Simulation summary

## PtNi3 in I4/mmm, spins alternating (100) planes
PBEsol+SOC results
net magnetization: 0.0 μ_B/atom
measured: Ni0.75Pt0.25 (alloy): saturation moment per atom 0.44 μB

## trigonal SrCd<sub>2</sub>As<sub>2</sub> in P-3m1, no. 164, +1.6% axial strain along [0001] at fixed cross-section
HSE06@PBE results
calculated lowest direct band-gap energy E<sub>dir</sub>: 0.717 eV